Calculated properties

Formula & Space group & Method & Remark & Result \\
\hline
SrRb$_6$Cl$_8$ & Fm-3m, no. 225 & DFT-HSE06 & - & theoretical lowest direct bandgap 6.45 eV; theoretical E$_g$^SOC 6.40 eV \\
Ni$_5$Li$_7$O$_{12}$ & C2, no. 5 & DFT-HSE06 & - & theoretical lowest direct bandgap 1.96 eV \\
lithium holmium fluoride & I4$_1$/a, no. 88 & DFT-HSE06 & 4f levels left out & theoretical lowest direct bandgap 10.28 eV \\
SnV3O8 & Cm & DFT-HSE06 & - & theoretical lowest direct bandgap 1.34 eV; theoretical E$_g$^SOC 1.33 eV \\
Rb₂KPu₃O₁₂ & R3̄m, #166 & DFT-HSE06 & - & theoretical lowest direct bandgap 2.56 eV \\
MgYKCl$_6$ & P-31c, no. 163 & DFT-HSE06 & - & theoretical lowest direct bandgap 6.70 eV; theoretical E$_g$^SOC 6.65 eV \\
Cs$_4$Y$_2$O$_6$ & C2/m, no. 12 & DFT-HSE06 & - & theoretical lowest direct bandgap 4.09 eV; theoretical E$_g$^SOC 4.04 eV \\
Ba$_4$O$_3$F$_2$ & C2/m, no. 12 & DFT-HSE06 & - & theoretical lowest direct bandgap 4.49 eV; theoretical E$_g$^SOC 4.17 eV \\